DFT results

Ti₂In₃ (100) (space group P4/m), 10.1 Å thick; LDA; electron work function: 4.06 eV
FeB2, (10-10) film, about 10 Å thick, with Mn for the outermost Fe; r²SCAN+SOC; total magnetic moment per atom: 0.14 μ_B/atom
CaMg₅Se₆ (space group C2/m), point defect Seᵢ (q = 0), 36-atom supercell, elemental reference states; BEEF-vdW (remark: doubtful: it includes the strain energy of another functional's geometry); defect formation energy: 2.25 eV
TaNb₅W (space group Cm); PET-OMAD-S (machine-learned potential); compression modulus: 166 GPa